First-principles data

Task: estimate the RPBE//rev-vdW-DF2 result for Al(MeCp)Cl adsorbed on Al/Sc-terminated Al3Sc(111) (remark: the same calculation in rev-vdW-DF2 missed its lab check).
Answer: E_f (vs. Al(s), CH4(g), HCl(g), H2(g)) 5.75 eV

Q: What does DFT (PBEsol) give for random substitution of ruthenium by aluminum in Ru (ruthenium) (space group P6_3/mmc) (12.0 for every 100 atomic sites of the perfect crystal)?
A: The smallest nearest-neighbour separation between aluminum atoms is 2.67 angstrom, the minimum interatomic distance r_min for Al-Ru pairs is 2.59 angstrom and the smallest nearest-neighbour separation between ruthenium atoms is 2.54 angstrom.

Q: What does r2SCAN+rVV10 give for the etch step (*Si)2(*SiH)SiF + H2O(g) → (*Si)(*SiH)SiF(OH) + *SiH (H2O breaking the Si-Si back bond) on Si(100)-(2×1):H with one H on each dimer atom (1.18 nm^2 surface supercell)?
A: The zero-point correction to the activation barrier from the adsorbed state is -0.10 eV, the zero-point contribution to the energy of the transition state above the separated reactants is -0.04 eV, the change in zero-point energy on adsorption, before reaction is 0.06 eV and the ΔE_ZPE for the reaction, from isolated reactants to product is 0.00 eV.

Q: What does r2SCAN on r2SCAN+rVV10 geometries give for a Cl atom (bonded to Si, and to Al of the surface; one of 2 alike) of intact adsorbed SiH2Cl2 on clean (0001)-oriented α-Al2O3 surface (surface concentration Γ = 0.73 nm⁻²) (remark: at best metastable, as a reacted form is lower)?
A: The ground-state Bader charge of Cl is -0.77 e, the Bader charge of Cl with the core hole (hole charge included) is -0.02 e, the Bader electrons gained by the adsorbate upon core-hole creation (overestimates the charge transfer) is 0.14 and the initial-state Cl 2p3/2 CLS range over like atoms (max − min) is 0.06 eV.

Task: estimate the DFT-LDA result for w-Al0.75Sc0.25N with mutually compensating cation and nitrogen vacancies (2.08% and 2.08% of the respective sublattices) (σ = 0, single SQS configuration, Al35Sc12N47) (remark: the same calculation in r2SCAN+rVV10 missed its lab check).
Answer: ε_xx^∞ (x ⊥ c) 5.21 and ε_∞,∥ 5.56

Task: estimate the HISS result for an Ag substitutional on Si (Ag_Si) in beta-silicon nitride (total spin moment of 2 μB in the -1 charge state and 1 μB in the -2 charge state) (remark: such values missed their lab check).
Answer: PL FWHM (0 K, electron capture, initial charge -1) 0.51 eV and emission bandwidth at 0 K for hole capture by a center of charge -2 0.49 eV

Task: estimate the r2SCAN meta-GGA result for a peroxide defect formed by hole self-trapping (charge state +2) in amorphous In-Ga-Zn-O (In:Ga:Zn = 4:2:3) (averaged over sites at the valence band maximum, Fermi level at the CBM, relative to the defect-free film) (remark: a learned potential made the glass; not checked against measurements, and a related check on crystals missed).
Answer: E_f (q = +2) 2.51 eV

Q: What does harmonic transition-state theory on r2SCAN+rVV10//rev-vdW-DF2 give for the surface reaction CH3CHCHC* → CH2CHCHC* + H* on the Al-terminated γ-TiAl(110) surface (remark: the same calculation in rev-vdW-DF2 missed its lab check on barriers; the slab's lower magnetic state isn't used)?
A: The base-10 logarithm of the forward reaction rate constant in s⁻¹ at 200 °C is 0.7, the base-10 logarithm of the forward reaction rate constant in s⁻¹ at 300 °C is 2.8, the base-10 logarithm of the forward reaction rate constant in s⁻¹ at 400 °C is 4.2 and the log10 k_b (s⁻¹ per site, unit coverages) at 300 °C is 1.2.

Q: What does rev-vdW-DF2 give for a lone O adatom on free-standing Cairo-pentagonal monolayer PdSe2 (remark: such values missed their lab check)?
A: The acceptor level (-1/0) above E_v is 1.81 eV, the acceptor level (-1/0) below E_c is -0.42 eV and the vacuum-aligned ε(0/-1) is -3.78 eV.

Task: estimate the HSE06-D3(BJ)//r2SCAN+rVV10 result for the reaction B-O-H* + HfCl4 → B-O-HfCl3* + HCl (next cycle's ligand exchange; following O-H* + BCl3 → O-BCl2* + HCl and then O-BCl2* + H2O → O-BCl(OH)* + HCl and then O-BCl(OH)* + H2O → O-B(OH)2* + HCl; the grafted B is bonded to one O of the surface) on hydroxylated α-cristobalite SiO2(101) with 4.9 single silanols per nm² (periodic surface cell, 1.63 nm²) (remark: not checked against measurements).
Answer: pre-reaction adsorption energy, negative when bound -1.12 eV, reaction energy after desorption of the gaseous product, relative to the separated reactants -0.16 eV, best-site reaction energy including product desorption, from separated reactants to separated products (best of the sites found) -0.37 eV, ΔE_rxn from the separated reactants to the adsorbed products, prior to desorption -0.67 eV and desorption energy of the gaseous product 0.50 eV

Task: estimate the PBEsol on rescaled r2SCAN geometries result for a freestanding [2-1-10]-oriented nanowire, 2.12 nm in diameter, of Os (osmium) (space group P6_3/mmc) (longitudinal transport at 300 K, 69 atoms per period) (remark: not checked against measurements; the k-mesh may miscount a channel).
Answer: ballistic conductance G_b 54.8 G₀, ballistic electrical conductance divided by cross-section area 1.21 ×10¹⁵ S/m², ballistic conductance per unit area relative to bulk 1.02 and relative conductivity σ/σ_bulk (constant-τ approximation, same τ for both) 0.746

Q: What does PBEsol + Landauer transport give for B at the Σ3(111)[1-10] coherent twin boundary in fcc Cu (interstitial occupancy, solute areal density of 1.51×10¹⁴ cm⁻²) (remark: the same calculation in r2SCAN missed its lab check on pure metals' clean boundaries; the solute hardly binds there; the solute's site lies off the boundary plane; may not be converged)?
A: The Δγ_GB (specific resistance change from the clean GB) is 0.0938 fΩ m², the resistance–area product (RA) is 0.120 fΩ m², the R̄ is 11.8 % and the area-normalized Landauer conductance is 0.9834 ×10¹⁵ S/m².

Task: estimate the a collision-limit estimate on ωB97M(2)//PBE0-D3(BJ) result for the gas-phase reaction Ti(C5Me5)F3 → Ti(C5Me5)F2 + F (remark: not checked against measurements).
Answer: log10 k_∞ (s⁻¹), upper bound, 200 °C -42.2, log10 k_∞ (s⁻¹), upper bound, 300 °C -31.8 and log10 k_∞ (s⁻¹), upper bound, 400 °C -24.5

Task: estimate the PBE0-D3(BJ)//ωB97X-D3(BJ) result for the gas-phase dissociative ionization e⁻ + ZnI → Zn + I⁺ + 2 e⁻ (remark: not checked against measurements).
Answer: thermochemical onset at 0 K 11.57 eV

Task: estimate the rev-vdW-DF2 result for the H-transfer step from adsorbed CH2CCHCH to the Ir(111) surface, CH2CCHCH* → CH2CCHC* + H*.
Answer: d_TS(C-H), breaking bond 1.52 angstrom, imaginary frequency of the transition state (magnitude, rigid slab) 848 cm⁻¹, net adsorbate charge at the transition state from Bader analysis -0.51 e and ZPE difference between transition state and initial state -0.13 eV

Task: estimate the PBE0-D3(BJ) on r2SCAN+rVV10 geometries result for the reaction Si-N + NH3 → Si-NH2 + H-N of one molecule with one Si-N bond in SiBCN glass (H atomic fraction 8%, model stoichiometry Si28B24N54C8H10) (mean from a sample of 3 typical bonds) (remark: barely checked against measurements; the glass is a bond-switching model; this glass's gap and easiest reactions may be those of defects; probably about 0.2 eV too low, to judge by coupled cluster on molecules; many such bonds gave no path; at some sites the attacked bond doesn't fully break).
Answer: transition-state energy relative to the gas-phase molecule and pristine glass 3.28 eV and barrier height from the molecule's lowest-energy configuration adjacent to the bond 2.60 eV

Q: What does r2SCAN meta-GGA give for an In atom (bonded to 6 O; 2.50 Å from the defect) at interstitial H (charge +1; as a hydroxyl; nearest metals Zn at 2.4 Å, In at 2.5 Å, Zn at 2.6 Å, In at 2.6 Å and In at 2.7 Å) in a-In-Zn-O (cation ratio In:Zn = 1:1) (remark: not checked against measurements; a learned potential made the glass; without the cell's charged background, about 0.2 eV higher per unit of positive charge; with the core hole its sign may differ)?
A: The In 1s binding energy shift in the initial-state approximation, relative to the In mean in the pristine film is 0.06 eV and the In 1s binding energy shift without final-state effects, relative to the same atom in the absence of the defect is 0.00 eV.

Task: estimate the r2SCAN-D4//ωB97X-D3(BJ) result for the gas-phase ion-pair formation e⁻ + Rh(NMe2) → Rh⁺ + NMe2⁻ + e⁻ (remark: not checked against measurements; an atom's spin-orbit lowering may be too small).
Answer: thermochemical onset at 0 K 9.55 eV

Q: What does CCSD(T)//ωB97X-D3(BJ) give for the gas-phase bond fission of MoF4(NH2) yielding MoF3(NH2) + F (remark: not checked against measurements; some of this molecule's thresholds have a large triples correction)?
A: The bond dissociation energy D_0 is 4.65 eV.

Task: estimate the a collision-limit estimate on PBE0-D3(BJ) result for the gas-phase reaction Ti(NMe2)3(OEt) → Ti(NMe2)3 + OEt (remark: not checked against measurements).
Answer: log10 k_∞ (s⁻¹), upper bound, 200 °C -26.5, log10 k_∞ (s⁻¹), upper bound, 300 °C -18.4 and log10 k_∞ (s⁻¹), upper bound, 400 °C -12.8

Task: estimate the rev-vdW-DF2 result for an adlayer of OH on the Al termination of Al3Ti(110) (cell cross-section 1.4 nm^2) (remark: lies above a mixture of thinner and denser layers in rev-vdW-DF2).
Answer: electron work function at a surface coverage of 2.1 nm⁻² 3.82 eV, mean atoms-in-molecules (Bader) net charge per adsorbate at 2.1 per square nanometre -0.96 e, electron work function at a surface coverage of 4.3 nm⁻² 3.60 eV and mean atoms-in-molecules (Bader) net charge per adsorbate at 4.3 per square nanometre -0.96 e

Task: estimate the r2SCAN meta-GGA result for a free-standing 1.47 nm diameter [100] nanowire of RuAl (space group Pm-3m) (38 atoms per repeat, as Al19Ru19) (remark: this method missed its lab check on elements' work functions; magnetic here, unlike the bulk, perhaps spuriously).
Answer: electron work function 4.34 eV

Task: estimate the optB88-vdW//rev-vdW-DF2 result for the step in which adsorbed Al(CH3)2Cl2 and adsorbed NiCl react to give adsorbed Al(CH3)Cl2 and adsorbed Ni(CH3)Cl on Al/Ni-terminated NiAl(110) (remark: this method puts whole depositions too far uphill).
Answer: ΔE of reaction with adsorbates at infinite separation -0.52 eV

Q: What does rev-vdW-DF2//r2SCAN+rVV10 give for ClF3 on 4H-SiC(0001) terminated by one H atom per surface Si atom (coverage 1.02 per nm², reacted: split into FCl (unbound) and 2 × F (on Si), 2 Cl-F bonds opened) (remark: not checked against measurements; other products may be lower)?
A: The reaction energy for chemisorption from the gas, with reaction at the surface (negative = exothermic) is -6.50 eV.

Q: What does r2SCAN with HSE06 band edges give for an As substitutional on Dy (As_Dy) in bixbyite dysprosium oxide (site 8a, first coordination shell 6 × O, average site–O distance 2.28 Å)?
A: The q_max (stable charge states) is 2 e and the minimum stable charge q_min is -2 e.

Task: estimate the rev-vdW-DF2 result for atomic Cl on the Si-terminated tetragonal MoSi2(112) surface (chlorine coverage of 1.2 nm⁻², most stable position) (remark: this method missed its lab check on pure metals).
Answer: adsorption energy (Cl taken from gaseous HCl minus ½ H2, negative if exothermic) -1.52 eV

Task: estimate the rev-vdW-DF2 result for the elementary step CHCHN* + * → C2H2* + N* on NiSi2(111) with Si termination (remark: this method missed its lab check; the surface itself rearranges).
Answer: activation energy from the adsorbed reactant 1.94 eV

Task: estimate the HSE06 hybrid DFT result for Zn on In's site in InGaZnO4 (space group P2/m) (Ga and Zn ordered in rows, charge +1, spin 1, on the In site with 6 O at a mean 2.19 Å, about Cs symmetry, nucleus: In with 6 O at 2.15 to 2.24 Å, 2.24 Å from the atom with the most spin, mean of 2 alike) (remark: the isotropic part lacks core polarization).
Answer: isotropic part of the ¹¹⁵In hyperfine interaction -29.0 MHz and anisotropic ¹¹⁵In hyperfine interaction constant b (A∥ = a + 2b) -0.62 MHz

Q: What does ωB97X-D3(BJ) give for gaseous MoMeCl3⁺ (doublet, cation of: trichloro(methyl)molybdenum)?
A: The charge on the Mo atom from Hirshfeld population analysis (HPA) is 0.80 e, the net Hirshfeld charge on the Me ligand is 0.09 e, the lowest Cl Hirshfeld atomic charge is 0.03 e, the maximum Hirshfeld atomic charge q_max(Cl) is 0.06 e, the Hirshfeld spin density on Mo is 0.78 and the net Hirshfeld spin population (α − β) on Me is 0.03.

Task: estimate the optB88-vdW//rev-vdW-DF2 result for cod adsorbed on Rh(111) (cod: 1,5-cyclooctadiene) (remark: the same calculation in rev-vdW-DF2 missed its lab check on binding energies).
Answer: harmonic ΔG_ads at 200 °C, 10 Pa -0.58 eV, harmonic ΔG_ads at 300 °C, 10 Pa -0.28 eV and harmonic ΔG_ads at 400 °C, 10 Pa 0.01 eV

Q: What does r2SCAN meta-GGA give for a Ga atom (bonded to 5 O; 3.85 Å from the defect) at an O vacancy holding one H (charge +1; as H on metal; the missing O was bonded to 3 Ga; nearest metals Ga at 1.7 Å, Ga at 1.9 Å, Ga at 2.1 Å, Ga at 3.3 Å and Ga at 3.4 Å) in non-crystalline Ga2O3 (remark: not checked against measurements; a learned potential made the glass; without the cell's charged background, about 0.2 eV higher per unit of positive charge; with the core hole its sign may differ)?
A: The Ga 1s binding energy shift in the initial-state approximation, relative to the Ga mean in the pristine film is -0.23 eV and the Ga 1s binding energy shift without final-state effects, relative to the same atom in the absence of the defect is 0.12 eV.

Q: What does binary-encounter-Bethe (BEB) theory on Hartree-Fock orbitals with an ωB97M-V threshold give for gaseous Ni(CO)2(N2) (name: dicarbonyl(dinitrogen)nickel) (remark: not checked against measurements; its ionization threshold is unsure; Hartree-Fock's electronic state may differ from DFT's)?
A: The total electron-impact ionization cross section at 50 eV is 8.87 Å², the total electron-impact ionization cross section at 70 eV is 10.3 Å², the total electron-impact ionization cross section at 100 eV is 10.9 Å², the total electron-impact ionization cross section at 200 eV is 9.99 Å², the total electron-impact ionization cross section at 500 eV is 6.71 Å² and the total electron-impact ionization cross section at 1000 eV is 4.33 Å².